Simulation summary

r²SCAN+D3(BJ) run on TaW₃S₇Te [#156] finished: volume = 19.1 Å³ per atom
GGA-PBEsol run on Ir₅Ni₃ [#119], -2.4% biaxial strain in the (001) plane finished: volume = 12.5 Å³ per atom